Relaxed structures from a DFT study of Ga on Si's site next to Sn on Si's site in Si (Fd-3m)

They can include metastable forms and reference structures, such as a clean host or a free molecule. Learned potentials proposed many of the starting structures, and made any amorphous part.

A periodic cell (GaSi254Sn, net moment 1 μB), relaxed in DD-r2SCAN (8.5% exact exchange):
256
Lattice="-10.8755 10.8755 10.8755 10.8755 -10.8755 10.8755 10.8755 10.8755 -10.8755" pbc="T T T"
Si 9.516 9.517 -9.516
Si 10.879 8.162 -8.158
Si 8.156 10.875 -8.157
Si 9.521 6.806 -6.799
Si 6.798 14.948 -6.793
Si 5.438 5.441 -5.436
Si 8.146 8.157 -5.449
Si 13.593 8.155 -5.44
Si 8.157 13.59 -5.436
Si 5.44 16.285 -5.409
Si 4.08 4.094 -4.062
Si 9.517 4.079 -4.078
Si 6.795 6.8 -4.078
Si 12.231 6.796 -4.084
Si 4.077 9.516 -4.078
Si 9.496 9.518 -4.096
Si 6.788 12.233 -4.084
Si 4.076 14.936 -4.059
Si 5.438 2.721 -2.715
Si 16.313 2.719 -2.719
Si 2.718 5.448 -2.708
Si 8.152 5.436 -2.72
Si 13.587 5.418 -2.738
Si 5.436 8.158 -2.718
Si 10.846 8.154 -2.747
Si 2.719 10.875 -2.718
Si 8.143 10.875 -2.73
Si 5.437 13.583 -2.708
Si 2.718 16.302 -2.706
Si 4.077 1.36 -1.359
Si 9.521 1.358 -1.351
Si 14.954 1.359 -1.36
Si 6.795 4.078 -1.356
Si 12.231 4.072 -1.361
Si 4.078 6.803 -1.353
Si 9.509 6.795 -1.362
Si 14.947 6.772 -1.384
Si 1.359 9.515 -1.36
Si 6.795 9.516 -1.359
Si 12.189 9.52 -1.399
Si 4.077 12.228 -1.352
Si 9.497 12.236 -1.376
Si 1.36 14.948 -1.351
Si 6.794 14.953 -1.358
Si 13.467 8.064 -0.092
Si -0.001 0 0
Si 10.879 -0.001 0.005
Si 16.309 0.001 0.004
Si 2.718 2.719 0
Si 8.146 2.708 0.001
Si 13.593 2.717 -0.001
Si -0.001 5.437 0
Si 5.436 5.439 0.002
Si 10.847 5.409 -0.003
Si 16.306 5.44 0.008
Si 2.718 8.16 0.004
Si 8.154 8.156 0
Si 0.002 10.876 -0.001
Si 5.438 10.873 0.004
Si 10.85 10.883 -0.018
Si 2.719 13.59 0.005
Si 8.152 13.596 -0.001
Si 0.011 16.324 0.001
Si 4.077 -1.358 1.359
Si 9.516 -1.36 1.361
Si 14.952 -1.36 1.361
Si 1.362 1.356 1.358
Si 6.79 1.353 1.361
Si 12.236 1.359 1.362
Si 17.673 1.359 1.359
Si -1.348 4.066 1.358
Si 4.077 4.078 1.359
Si 9.496 4.06 1.362
Si 14.951 4.073 1.362
Si 1.359 6.796 1.359
Si 6.795 6.797 1.36
Si 12.189 6.758 1.363
Si -1.355 9.518 1.362
Si 4.078 9.517 1.361
Si 9.514 9.516 1.359
Si 1.359 12.234 1.362
Si 6.797 12.236 1.36
Si -1.342 14.973 1.362
Si 4.078 14.954 1.361
Si 1.366 17.68 1.361
Si 5.434 -2.716 2.72
Si 10.874 -2.719 2.72
Si 2.719 -0.001 2.719
Si 8.156 -0.001 2.719
Si 13.595 0 2.718
Si 0.006 2.712 2.72
Si 5.432 2.715 2.718
Si 10.874 2.718 2.719
Si 16.314 2.717 2.72
Si -2.7 5.418 2.726
Si 2.719 5.438 2.718
Si 8.143 5.426 2.719
Si 13.594 5.434 2.719
Si 10.85 8.138 2.727
Si 0.002 8.155 2.72
Si 5.438 8.16 2.717
Si -2.716 10.876 2.719
Si 2.718 10.875 2.718
Si 8.155 10.875 2.719
Si 0.001 13.595 2.719
Si 5.438 13.595 2.72
Si -2.708 16.326 2.719
Si 2.719 16.314 2.719
Si 4.079 -4.079 4.078
Si 9.516 -4.08 4.079
Si 14.953 -4.079 4.079
Si 1.36 -1.357 4.078
Si 6.797 -1.36 4.078
Si 12.238 -1.361 4.075
Si 17.665 -1.359 4.072
Si -1.359 1.358 4.078
Si 4.076 1.358 4.078
Si 9.516 1.358 4.077
Si 14.951 1.359 4.077
Si 1.361 4.077 4.078
Si 6.788 4.073 4.077
Si 12.232 4.077 4.081
Si -1.354 6.796 4.082
Si 4.077 6.804 4.072
Si 9.497 6.781 4.079
Si 14.95 6.758 4.124
Si -4.039 9.52 4.124
Si 1.359 9.518 4.077
Si 6.797 9.517 4.079
Si 12.198 9.456 4.115
Si -1.359 12.237 4.081
Si 4.079 12.232 4.075
Si -4.062 14.972 4.079
Si 1.36 14.953 4.077
Si 5.437 -5.438 5.438
Si 8.156 -2.719 5.438
Si 13.593 -2.719 5.438
Si -0.001 0 5.437
Si 5.439 0.001 5.436
Si 10.882 0.001 5.431
Si 16.308 -0.001 5.434
Si 2.719 2.719 5.437
Si 8.157 2.72 5.434
Si 13.594 2.718 5.439
Si 0.004 5.436 5.439
Si 5.436 5.448 5.427
Si 10.873 5.437 5.44
Si 2.719 8.162 5.434
Si 8.152 8.155 5.44
Si 0.001 10.875 5.439
Si 5.438 10.876 5.438
Si -2.719 13.596 5.44
Si 2.717 13.588 5.431
Si -0.002 16.312 5.434
Si 13.586 8.138 5.463
Si -2.691 8.154 5.467
Si -5.42 10.884 5.463
Si 10.858 10.86 5.455
Si 6.795 -4.077 6.8
Si 12.234 -4.08 6.797
Si 4.075 -1.357 6.792
Si 9.527 -1.361 6.786
Si 1.357 1.361 6.796
Si 6.798 1.363 6.791
Si 12.236 1.358 6.797
Si -1.36 4.079 6.796
Si 4.076 4.097 6.779
Si 9.515 4.077 6.798
Si -4.076 6.795 6.804
Si 1.36 6.806 6.792
Si 6.794 6.799 6.797
Si 12.234 6.781 6.816
Si -6.797 9.516 6.799
Si -1.342 9.518 6.817
Si 4.078 9.517 6.797
Si 9.499 9.513 6.814
Si -4.062 12.236 6.816
Si 1.36 12.233 6.797
Si 6.799 12.235 6.797
Si 4.079 14.942 6.786
Si 8.176 0.006 8.137
Si 5.44 2.747 8.129
Si 2.718 5.451 8.146
Si 8.155 -5.437 8.158
Si 5.43 -2.712 8.159
Si 10.874 -2.719 8.157
Si 2.718 0 8.154
Si -0.003 2.721 8.156
Si 10.879 2.72 8.156
Si -2.718 5.436 8.161
Si 8.158 5.442 8.155
Si -5.438 8.156 8.159
Si 0.011 8.157 8.167
Si 5.436 8.158 8.158
Si 10.873 8.155 8.161
Si -8.157 10.875 8.158
Si -2.708 10.875 8.17
Si 2.719 10.875 8.157
Si 8.145 10.876 8.167
Si -0.002 13.59 8.156
Si 9.516 -9.516 9.514
Si 6.795 -6.795 9.518
Si 12.234 -6.798 9.514
Si 9.513 -4.077 9.518
Si 6.822 -1.353 9.491
Si 4.074 1.404 9.477
Si 9.522 1.363 9.515
Si 1.358 4.096 9.5
Si 6.799 4.084 9.514
Si -6.798 6.797 9.518
Si -1.36 6.8 9.518
Si 4.078 6.798 9.516
Si 9.516 6.799 9.519
Si -9.517 9.517 9.516
Si -4.079 9.516 9.518
Si 1.366 9.517 9.523
Si 6.79 9.515 9.523
Si 5.53 0.126 10.784
Si 8.156 -8.156 10.876
Si 8.154 -2.712 10.883
Si 2.71 2.744 10.858
Si 8.184 2.747 10.873
Si -5.44 5.439 10.877
Si -0.002 5.441 10.875
Si 5.437 5.439 10.876
Si -8.155 8.16 10.875
Si -2.72 8.158 10.877
Si 2.721 8.156 10.879
Si 8.155 8.158 10.877
Si -5.442 10.873 10.875
Si 6.822 -4.103 12.241
Sn 4.092 -1.374 12.221
Si 1.322 1.396 12.175
Si 6.836 1.404 12.239
Si -1.376 4.094 12.233
Si 4.078 4.08 12.235
Si -4.085 6.804 12.234
Si 1.358 6.797 12.236
Si 6.797 6.798 12.235
Si -0.017 2.735 13.579
Si 5.456 2.744 13.603
Si -2.73 5.448 13.595
Si 2.719 5.439 13.594
Si 5.434 8.156 13.592
Si 5.53 -2.811 13.721
Ga 2.558 0.161 13.755
Si -1.35 1.353 14.948
Si 1.365 4.068 14.948
Si 4.138 1.396 14.991
Si -4.077 4.078 14.954
Si -2.714 2.715 16.31
Si 2.734 2.735 16.33
Si 0.003 5.433 16.31
Si 1.365 1.353 17.663
Si -1.358 4.076 17.671
Si 0.003 2.715 19.027

A periodic cell (GaSi254Sn, charge -1), relaxed in DD-r2SCAN (8.5% exact exchange):
256
Lattice="-10.8755 10.8755 10.8755 10.8755 -10.8755 10.8755 10.8755 10.8755 -10.8755" pbc="T T T"
Si 9.515 9.515 -9.516
Si 10.877 8.159 -8.156
Si 9.514 6.798 -6.799
Si 9.512 12.233 -6.803
Si 5.439 5.446 -5.43
Si 10.875 5.438 -5.44
Si 8.148 8.158 -5.446
Si 5.437 10.875 -5.438
Si 10.867 10.877 -5.446
Si 5.437 16.285 -5.409
Si 4.078 4.094 -4.065
Si 9.515 4.078 -4.079
Si 6.795 6.803 -4.074
Si 12.233 6.796 -4.081
Si 4.077 9.517 -4.078
Si 9.502 9.516 -4.093
Si 6.797 12.233 -4.076
Si 4.078 14.935 -4.059
Si 5.437 2.719 -2.72
Si 16.313 2.72 -2.719
Si 2.719 5.446 -2.71
Si 8.154 5.437 -2.719
Si 13.596 5.418 -2.739
Si 5.437 8.161 -2.715
Si 10.856 8.159 -2.739
Si 2.717 10.875 -2.718
Si 8.158 10.875 -2.719
Si 5.438 13.582 -2.706
Si 2.718 16.311 -2.717
Si 14.955 1.361 -1.358
Si 1.365 4.074 -1.358
Si 6.795 4.077 -1.36
Si 12.232 4.076 -1.362
Si 4.078 6.803 -1.353
Si 9.513 6.795 -1.362
Si 14.951 6.775 -1.39
Si 6.798 9.518 -1.358
Si 12.212 9.513 -1.39
Si 4.076 12.229 -1.353
Si 1.358 14.955 -1.359
Si 13.496 8.059 -0.081
Si 0 0 0
Si 10.875 0 0.001
Si 16.311 0.001 0.002
Si 2.723 2.715 0
Si 8.144 2.707 0
Si 13.593 2.72 0
Si 0.008 5.43 -0.002
Si 5.437 5.438 0.001
Si 10.847 5.409 0.001
Si 2.716 8.16 0.002
Si 8.157 8.156 0
Si 5.438 10.874 0.002
Si 2.717 13.594 0.001
Si 0.017 16.331 0.001
Si 4.08 -1.357 1.361
Si 9.515 -1.359 1.36
Si 1.365 1.354 1.36
Si 6.79 1.353 1.361
Si 12.235 1.36 1.359
Si 17.671 1.361 1.358
Si -1.345 4.065 1.359
Si 4.078 4.078 1.36
Si 9.496 4.059 1.359
Si 14.954 4.078 1.359
Si 1.358 6.798 1.36
Si 6.797 6.797 1.359
Si 12.198 6.761 1.353
Si 4.077 9.518 1.357
Si 9.515 9.517 1.359
Si 1.356 12.235 1.359
Si 6.798 12.234 1.358
Si -1.335 14.979 1.355
Si 4.077 14.954 1.359
Si 1.37 17.684 1.36
Si 5.436 -2.716 2.721
Si 10.877 -2.719 2.717
Si 2.722 -0.001 2.721
Si 8.156 -0.001 2.721
Si 13.601 0.001 2.712
Si 19.028 0 2.715
Si 0.008 2.71 2.718
Si 5.436 2.719 2.721
Si 10.873 2.718 2.719
Si 16.313 2.72 2.72
Si -2.699 5.418 2.717
Si 2.718 5.44 2.717
Si 8.155 5.436 2.719
Si 13.595 5.438 2.718
Si -0.004 8.16 2.716
Si 5.438 8.163 2.712
Si 10.875 8.158 2.718
Si -2.711 10.889 2.724
Si 2.716 10.874 2.716
Si 8.157 10.876 2.72
Si -0.001 13.597 2.72
Si 5.437 13.591 2.715
Si -2.717 16.313 2.72
Si 2.72 16.315 2.72
Si 4.078 -4.078 4.08
Si 9.514 -4.077 4.077
Si 14.953 -4.08 4.078
Si 1.359 -1.36 4.08
Si 6.797 -1.359 4.082
Si 12.246 -1.359 4.067
Si 17.666 -1.359 4.072
Si 4.079 1.36 4.082
Si 9.517 1.36 4.079
Si 14.954 1.36 4.078
Si -4.076 4.076 4.081
Si 1.361 4.077 4.077
Si 6.797 4.079 4.079
Si 12.235 4.079 4.078
Si -1.357 6.796 4.079
Si 4.078 6.809 4.067
Si 9.516 6.798 4.078
Si 14.96 6.76 4.115
Si -4.048 9.513 4.1
Si 1.358 9.516 4.078
Si 6.797 9.517 4.078
Si 12.198 9.523 4.115
Si -1.351 12.231 4.087
Si 4.078 12.229 4.072
Si -4.083 14.963 4.087
Si 1.36 14.953 4.077
Si 6.795 14.95 4.072
Si 10.875 -5.436 5.438
Si 2.721 -2.716 5.441
Si 8.159 -2.719 5.438
Si 13.596 -2.719 5.436
Si 5.439 0.001 5.442
Si 10.893 -0.001 5.42
Si -2.719 2.717 5.438
Si 2.718 2.721 5.438
Si 8.153 2.716 5.441
Si 13.594 2.718 5.44
Si 0.002 5.438 5.438
Si 10.874 5.437 5.439
Si 5.436 5.456 5.42
Si 2.718 8.159 5.436
Si 8.155 8.157 5.44
Si 0.008 10.877 5.446
Si 5.437 10.875 5.438
Si -2.719 13.595 5.436
Si 2.719 13.586 5.43
Si 8.154 13.595 5.438
Si 5.439 16.306 5.429
Si -2.7 8.159 5.457
Si 10.847 10.875 5.466
Si 9.515 -6.796 6.798
Si 6.792 -4.087 6.788
Si 12.236 -4.077 6.799
Si 4.08 -1.358 6.804
Si 9.541 -1.355 6.772
Si 1.35 1.355 6.788
Si 6.797 1.36 6.805
Si 12.234 1.36 6.796
Si -1.359 4.078 6.798
Si 4.082 4.104 6.772
Si 9.515 4.077 6.798
Si -4.076 6.795 6.8
Si 1.361 6.798 6.799
Si 6.797 6.797 6.796
Si 12.235 6.798 6.797
Si -6.797 9.517 6.798
Si -1.345 9.516 6.811
Si 4.078 9.515 6.798
Si 9.496 9.517 6.817
Si -4.08 12.234 6.794
Si 1.365 12.233 6.801
Si 6.795 12.235 6.799
Si 4.078 14.94 6.782
Si 5.451 -2.724 8.149
Si 2.713 0.014 8.149
Si 8.184 -0.018 8.129
Si 5.419 2.747 8.129
Si 10.875 -8.156 8.159
Si 8.157 -5.436 8.156
Si 10.875 -2.719 8.154
Si 0.002 2.72 8.156
Si 10.872 2.716 8.16
Si -2.719 5.437 8.159
Si 2.718 5.438 8.154
Si 8.153 5.435 8.16
Si -5.438 8.156 8.156
Si 0.008 8.158 8.165
Si 5.436 8.155 8.157
Si 10.873 8.157 8.158
Si -8.158 10.876 8.156
Si -2.72 10.876 8.155
Si 2.723 10.875 8.16
Si 8.144 10.876 8.169
Si -0.001 13.592 8.156
Si 9.514 -9.516 9.518
Si 6.796 -6.793 9.517
Si 9.525 -4.087 9.521
Si 6.843 -1.378 9.47
Si 12.231 -1.359 9.516
Si -1.356 1.359 9.517
Si 4.059 1.406 9.47
Si 9.508 1.36 9.516
Si -4.078 4.077 9.518
Si 1.35 4.088 9.521
Si 6.797 4.07 9.516
Si -6.797 6.797 9.516
Si -1.364 6.803 9.518
Si 4.079 6.794 9.516
Si 9.516 6.797 9.516
Si -9.517 9.517 9.516
Si -4.08 9.518 9.515
Si 1.365 9.516 9.522
Si 6.79 9.514 9.523
Si -6.796 12.234 9.515
Si -1.362 12.233 9.516
Ga 5.561 0.123 10.752
Si 8.156 -8.155 10.876
Si 5.435 -5.433 10.878
Si 8.164 -2.724 10.862
Si 0.004 -0.002 10.878
Si 10.871 0.001 10.874
Si -2.718 2.719 10.876
Si 2.713 2.727 10.862
Si 8.184 2.747 10.893
Si -5.439 5.438 10.876
Si -0.008 5.446 10.874
Si 5.439 5.433 10.874
Si -8.151 8.163 10.875
Si -2.723 8.161 10.876
Si 2.722 8.154 10.877
Si 8.156 8.155 10.877
Si -5.44 10.874 10.875
Si 6.827 -4.1 12.238
Si 9.509 -1.358 12.233
Sn 4.094 -1.343 12.219
Si 1.337 1.39 12.238
Si -1.373 4.094 12.235
Si 4.079 4.072 12.233
Si -4.085 6.803 12.235
Si 1.359 6.796 12.235
Si 6.797 6.794 12.234
Si 4.08 9.515 12.233
Si 6.843 1.406 12.254
Si -0.02 2.739 13.593
Si 5.451 2.727 13.6
Si -2.728 5.446 13.594
Si 2.721 5.434 13.592
Si 5.436 8.154 13.591
Si 5.519 -2.817 13.692
Si 2.62 0.082 13.692
Si -1.363 1.362 14.956
Si 4.075 1.39 14.976
Si 1.358 4.081 14.955
Si 2.719 -2.718 16.314
Si 5.435 -0.002 16.309
Si 2.72 2.739 16.333
Si 1.357 1.362 17.675

A periodic cell (GaSi254Sn, charge +1), relaxed in r2SCAN:
256
Lattice="-10.8885 10.8885 10.8885 10.8885 -10.8885 10.8885 10.8885 10.8885 -10.8885" pbc="T T T"
Si 9.527 9.528 -9.527
Si 10.892 8.171 -8.167
Si 8.166 10.887 -8.166
Si 9.533 6.815 -6.807
Si 9.527 12.248 -6.807
Si 6.806 14.963 -6.8
Si 8.155 8.167 -5.457
Si 5.446 5.451 -5.443
Si 13.608 8.165 -5.448
Si 10.887 10.888 -5.446
Si 8.168 13.605 -5.441
Si 5.448 16.3 -5.41
Si 4.093 4.095 -4.071
Si 9.529 4.084 -4.082
Si 6.805 6.809 -4.083
Si 12.244 6.804 -4.092
Si 4.082 9.528 -4.083
Si 9.506 9.53 -4.104
Si 6.795 12.248 -4.089
Si 4.08 14.951 -4.062
Si 10.854 8.162 -2.754
Si 5.446 2.723 -2.716
Si 16.33 2.722 -2.721
Si 8.16 5.442 -2.724
Si 13.597 5.429 -2.737
Si 2.72 5.453 -2.713
Si 5.442 8.168 -2.722
Si 2.723 10.888 -2.722
Si 8.151 10.887 -2.735
Si 5.443 13.598 -2.711
Si 2.723 16.319 -2.707
Si 4.083 1.362 -1.359
Si 9.533 1.359 -1.351
Si 1.363 4.081 -1.363
Si 6.805 4.083 -1.357
Si 12.244 4.074 -1.362
Si 4.087 6.81 -1.357
Si 9.52 6.802 -1.364
Si 14.969 6.782 -1.384
Si 1.364 9.527 -1.362
Si 6.803 9.528 -1.362
Si 12.2 9.532 -1.409
Si 4.081 12.243 -1.354
Si 9.505 12.252 -1.382
Si 1.362 14.965 -1.351
Si 6.801 14.972 -1.361
Si 13.467 8.079 -0.087
Si -0.001 0 0.003
Si 5.441 -0.003 0.001
Si 10.892 -0.001 0.005
Si 16.33 0.001 0.002
Si 2.722 2.722 0.003
Si 8.155 2.709 0.001
Si 13.608 2.718 -0.001
Si -0.001 5.445 0.002
Si 5.442 5.444 0.002
Si 10.854 5.412 -0.004
Si 16.321 5.447 0.011
Si 2.721 8.168 0.002
Si 8.161 8.164 -0.002
Si 0.003 10.89 -0.001
Si 5.443 10.886 0.003
Si 10.854 10.896 -0.022
Si 2.723 13.606 0.005
Si 8.159 13.612 -0.002
Si 0.012 16.344 0.001
Si 5.442 16.333 0.002
Si 4.082 -1.36 1.36
Si 9.527 -1.361 1.362
Si 14.97 -1.363 1.362
Si 1.362 1.359 1.36
Si 6.798 1.354 1.362
Si 12.25 1.359 1.364
Si 17.694 1.358 1.361
Si -1.352 4.074 1.359
Si 4.082 4.083 1.362
Si 9.506 4.062 1.364
Si 14.967 4.073 1.365
Si 1.364 6.805 1.361
Si 6.803 6.804 1.362
Si 12.2 6.757 1.366
Si -1.352 9.531 1.365
Si 4.084 9.528 1.362
Si 9.523 9.525 1.359
Si 1.362 12.249 1.364
Si 6.803 12.25 1.361
Si -1.341 14.993 1.364
Si 4.082 14.972 1.362
Si 1.367 17.701 1.363
Si 5.442 -2.72 2.723
Si 10.888 -2.72 2.722
Si 16.33 -2.721 2.72
Si 2.722 -0.001 2.724
Si 8.166 0 2.721
Si 13.611 0.001 2.722
Si 0.004 2.717 2.726
Si 5.439 2.718 2.721
Si 10.887 2.72 2.722
Si 16.334 2.718 2.724
Si -2.708 5.429 2.735
Si 2.723 5.444 2.722
Si 8.151 5.431 2.721
Si 13.608 5.438 2.724
Si 10.854 8.144 2.729
Si 0.003 8.165 2.724
Si 5.443 8.169 2.72
Si -2.716 10.891 2.724
Si 2.72 10.888 2.722
Si 8.16 10.886 2.72
Si 0.002 13.612 2.722
Si 5.441 13.611 2.722
Si -2.709 16.348 2.721
Si 2.722 16.333 2.721
Si 14.972 -4.081 4.084
Si 1.361 -1.359 4.081
Si 6.805 -1.361 4.08
Si 12.251 -1.363 4.082
Si 17.686 -1.36 4.077
Si 4.08 1.36 4.081
Si 9.527 1.36 4.081
Si 14.969 1.359 4.083
Si 1.362 4.083 4.082
Si 6.795 4.077 4.082
Si 12.245 4.078 4.087
Si -1.353 6.804 4.088
Si 4.082 6.812 4.077
Si 9.505 6.784 4.086
Si 14.966 6.757 4.133
Si -4.036 9.532 4.133
Si 1.362 9.53 4.083
Si 6.803 9.527 4.084
Si 12.221 9.452 4.112
Si 4.084 12.248 4.082
Si -1.357 12.253 4.087
Si -4.062 14.993 4.086
Si 1.362 14.972 4.082
Si 5.441 -5.443 5.445
Si 8.165 -2.72 5.445
Si 13.61 -2.72 5.445
Si 5.445 0.002 5.441
Si 10.893 0.004 5.44
Si 16.327 -0.001 5.44
Si 2.722 2.723 5.442
Si 8.168 2.725 5.439
Si 13.611 2.72 5.446
Si 0.005 5.442 5.447
Si 10.885 5.442 5.447
Si 5.443 5.455 5.432
Si 2.723 8.171 5.44
Si 8.159 8.164 5.445
Si 0.002 10.888 5.446
Si 5.441 10.888 5.445
Si -2.721 13.613 5.447
Si 2.717 13.606 5.44
Si -0.003 16.331 5.439
Si 13.603 8.144 5.478
Si -2.69 8.162 5.478
Si -5.423 10.895 5.478
Si 10.873 10.877 5.459
Si 6.804 -4.083 6.805
Si 12.252 -4.085 6.803
Si 4.079 -1.357 6.796
Si 9.536 -1.364 6.796
Si 1.357 1.365 6.801
Si 6.806 1.366 6.797
Si 12.251 1.36 6.806
Si -1.363 4.084 6.803
Si 4.08 4.105 6.785
Si 9.526 4.081 6.807
Si -4.081 6.802 6.813
Si 1.362 6.815 6.799
Si 6.801 6.805 6.806
Si 12.247 6.784 6.827
Si -6.803 9.525 6.81
Si -1.341 9.53 6.827
Si 4.082 9.528 6.806
Si 9.515 9.518 6.817
Si 1.362 12.248 6.806
Si 6.807 12.247 6.803
Si -4.062 12.252 6.827
Si 4.085 14.962 6.796
Si 5.448 2.756 8.134
Si 8.163 -5.441 8.17
Si 5.432 -2.711 8.169
Si 10.888 -2.72 8.167
Si 2.72 0.002 8.16
Si 8.181 0.013 8.152
Si -0.003 2.725 8.164
Si 10.893 2.725 8.165
Si -2.72 5.442 8.172
Si 8.168 5.45 8.164
Si 2.723 5.46 8.153
Si -5.443 8.164 8.172
Si 0.012 8.167 8.178
Si 5.442 8.168 8.166
Si 10.887 8.164 8.173
Si -8.165 10.886 8.172
Si -2.709 10.887 8.182
Si 2.722 10.887 8.167
Si 8.157 10.89 8.175
Si -0.003 13.605 8.165
Si 6.804 -6.806 9.528
Si 9.527 -4.083 9.528
Si 6.828 -1.359 9.505
Si 4.078 1.411 9.479
Si 9.536 1.366 9.527
Si 1.358 4.105 9.506
Si 6.808 4.091 9.524
Si -6.806 6.804 9.53
Si -1.362 6.809 9.528
Si 4.082 6.807 9.527
Si 9.527 6.805 9.532
Si -9.528 9.527 9.529
Si -4.083 9.528 9.53
Si 1.367 9.529 9.535
Si 6.801 9.524 9.532
Si 4.083 12.246 9.527
Si 5.531 0.144 10.801
Si 8.165 -8.166 10.891
Si 8.163 -2.711 10.9
Si 2.715 2.756 10.867
Si 8.198 2.756 10.884
Si 5.446 5.449 10.887
Si -0.001 5.451 10.886
Si -8.164 8.169 10.89
Si -2.723 8.168 10.89
Si 2.724 8.167 10.891
Si 8.166 8.168 10.89
Sn 4.104 -1.382 12.228
Si 1.332 1.39 12.174
Si -1.374 4.095 12.24
Si 4.085 4.088 12.247
Si -4.088 6.809 12.246
Si 1.36 6.807 12.249
Si 6.828 -4.106 12.251
Si 6.853 1.41 12.255
Si 6.806 6.807 12.25
Si -0.016 2.737 13.599
Si 5.466 2.756 13.618
Si -2.731 5.453 13.613
Si 2.724 5.45 13.609
Si 5.531 -2.809 13.754
Ga 2.546 0.175 13.786
Si -1.351 1.349 14.96
Si 4.158 1.39 15
Si -4.082 4.081 14.969
Si 1.372 4.072 14.96
Si -6.806 6.804 14.969
Si -1.359 6.803 14.969
Si -2.72 2.719 16.33
Si 2.733 2.737 16.348
Si 0.002 5.442 16.33
Si 1.372 1.349 17.683
Si -1.356 4.078 17.689
Si 0.002 2.719 19.053
Si -1.359 1.358 20.414
